A free-standing 1.2 nm thick (110) film of CoAl (Pm-3m) (6 atomic layers, with 8.9 N atoms/nm² adsorbed in an ordered layer on the top face, 300 K, current along [001]) was studied in DFT-PBEsol (remark: not checked against measurements; the adsorbed layer is unstable against desorbing as molecules), where its width-normalised ballistic conductance for a chemical potential shift of -0.2 eV equals 10.1 G₀/nm, its width-normalised ballistic conductance for a chemical potential shift of -0.1 eV equals 8.91 G₀/nm, its width-normalised ballistic conductance for a chemical potential shift of +0.1 eV equals 7.83 G₀/nm and its width-normalised ballistic conductance for a chemical potential shift of +0.2 eV equals 8.29 G₀/nm.

A free-standing 1.78 nm thick (111) film of Ir (Fm-3m) (8 atomic layers, 300 K, current along [1-21]) was studied in RPBE on rescaled r2SCAN geometries (remark: not checked against measurements), where its ballistic-limit G/W equals 38.0 G₀/nm, its ballistic conductance per unit area equals 1.64 ×10¹⁵ S/m², its ballistic conductance per area normalized to the bulk value equals 0.830 and its σ/σ_bulk in the constant relaxation time approximation with τ = τ_bulk equals 0.711.

Within RPBE on rescaled r2SCAN geometries, a free-standing 0.75 nm thick (110) film of cobalt disilicide (No. 225) (4-atomic-layer slab, ordered O adsorption on the top side at a coverage of 5 × 10¹⁴ atoms/cm², conduction along [001] at 300 K) (remark: not checked against measurements) is found to have a width-normalised ballistic conductance for a chemical potential shift of -0.2 eV of 6.61 G₀/nm, a width-normalised ballistic conductance for a chemical potential shift of -0.1 eV of 5.82 G₀/nm, a width-normalised ballistic conductance for a chemical potential shift of +0.1 eV of 4.57 G₀/nm and a width-normalised ballistic conductance for a chemical potential shift of +0.2 eV of 4.51 G₀/nm.

Within PBEsol on rescaled r2SCAN geometries, a free-standing 1.98 nm thick (111) film of titanium disilicide (No. 70) ([1-10] transport at 300 K, thickness of 32 atomic layers, both outermost layers Si, each 0.28 Å from the subsurface Si layer as cut, lattice parameters ordered a < b < c) (remark: not checked against measurements; partly reconstructed from the ideal cut) is found to have a ballistic-limit G/W of 11.2 G₀/nm, a ballistic conductance per unit area of 0.440 ×10¹⁵ S/m², a ballistic conductance per area normalized to the bulk value of 0.705 and a σ/σ_bulk in the constant relaxation time approximation with τ = τ_bulk of 0.374.

Within RPBE on rescaled r2SCAN geometries, a free-standing 3.09 nm thick (10-10) film of osmium (No. 194) (26 atomic layers thick, both Os surface layers 0.79 Å above the subsurface layer as cut, current in the [1-210] direction at 300 K) (remark: not checked against measurements; functionals differ widely on its moments) is found to have a width-normalised ballistic conductance for a chemical potential shift of -0.2 eV of 42.3 G₀/nm, a width-normalised ballistic conductance for a chemical potential shift of -0.1 eV of 44.7 G₀/nm, a width-normalised ballistic conductance for a chemical potential shift of +0.1 eV of 43.9 G₀/nm and a width-normalised ballistic conductance for a chemical potential shift of +0.2 eV of 45.4 G₀/nm.

Within RPBE on rescaled r2SCAN geometries, a free-standing 0.41 nm thick (111) film of copper (No. 225) (2 monolayers, 300 K, transport along [10-1]) (remark: not checked against measurements) is found to have a ballistic-limit G/W of 6.74 G₀/nm, a ballistic conductance per unit area of 1.23 ×10¹⁵ S/m², a ballistic conductance per area normalized to the bulk value of 1.10 and a σ/σ_bulk in the constant relaxation time approximation with τ = τ_bulk of 1.08.

Within PBEsol on rescaled r2SCAN geometries, a free-standing 1.14 nm thick (100) film of Rh (Fm-3m) (6 atomic layers, with 6.9 N atoms/nm² adsorbed in an ordered layer on the top face, 300 K, current along [011]) (remark: not checked against measurements) is found to have a ballistic-limit G/W of 21.3 G₀/nm, a ballistic conductance per unit area of 1.46 ×10¹⁵ S/m², a ballistic conductance per area normalized to the bulk value of 0.626, a σ/σ_bulk in the constant relaxation time approximation with τ = τ_bulk of 0.384 and a fraction of the adsorbate-free film's ballistic conductance along the same lattice direction of 0.778.

A free-standing 1.02 nm thick (100) film of RuSi (Pm-3m) (7 atomic layers, both faces Si-terminated, 300 K, current along [011]) was studied in PBEsol on rescaled r2SCAN geometries (remark: not checked against measurements; functionals differ widely on its moments), where its ballistic-limit G/W equals 10.7 G₀/nm, its ballistic conductance per unit area equals 0.811 ×10¹⁵ S/m², its ballistic conductance per area normalized to the bulk value equals 1.80 and its σ/σ_bulk in the constant relaxation time approximation with τ = τ_bulk equals 0.858.

Within DFT (r2SCAN), a free-standing 0.66 nm thick (100) film of columbium (No. 229) (4 monolayers, 300 K, transport along [001]) (remark: not checked against measurements; magnetic here, unlike the bulk, perhaps spuriously; functionals differ widely on its moments) is found to have a width-normalised ballistic conductance for a chemical potential shift of -0.2 eV of 10.2 G₀/nm, a width-normalised ballistic conductance for a chemical potential shift of -0.1 eV of 9.38 G₀/nm, a width-normalised ballistic conductance for a chemical potential shift of +0.1 eV of 8.70 G₀/nm and a width-normalised ballistic conductance for a chemical potential shift of +0.2 eV of 8.74 G₀/nm.

Within RPBE on rescaled r2SCAN geometries, a free-standing 1.21 nm thick (110) film of nickel monoaluminide (No. 221) (6-atomic-layer slab, ordered N adsorption on the top side at a coverage of 8.6 × 10¹⁴ atoms/cm², conduction along [001] at 300 K) (remark: not checked against measurements) is found to have a ballistic-limit G/W of 12.2 G₀/nm, a ballistic conductance per unit area of 0.766 ×10¹⁵ S/m², a ballistic conductance per area normalized to the bulk value of 0.794, a σ/σ_bulk in the constant relaxation time approximation with τ = τ_bulk of 0.537 and a fraction of the adsorbate-free film's ballistic conductance along the same lattice direction of 0.788.

A free-standing 0.99 nm thick (0001) film of Co (P63/mmc) (5 atomic layers, 300 K, current along [11-20]) was studied in RPBE on rescaled PBEsol geometries (remark: not checked against measurements; a lower magnetic state may have been missed), where its width-normalised ballistic conductance for a chemical potential shift of -0.2 eV equals 14.8 G₀/nm, its width-normalised ballistic conductance for a chemical potential shift of -0.1 eV equals 15.7 G₀/nm, its width-normalised ballistic conductance for a chemical potential shift of +0.1 eV equals 15.3 G₀/nm and its width-normalised ballistic conductance for a chemical potential shift of +0.2 eV equals 15.5 G₀/nm.

A free-standing 0.16 nm thick (100) film of molybdenum (No. 229) (1 ML, T = 300 K, I ∥ [011]) was studied in RPBE on rescaled r2SCAN geometries (remark: not checked against measurements; the relaxation wasn't fully converged), where its ballistic-limit G/W equals 3.58 G₀/nm, its ballistic conductance per unit area equals 1.75 ×10¹⁵ S/m², its ballistic conductance per area normalized to the bulk value equals 1.50, its σ/σ_bulk in the constant relaxation time approximation with τ = τ_bulk equals 0.777 and its G↑/(G↑ + G↓) in the ballistic limit (↑ = majority spin) equals 72 %.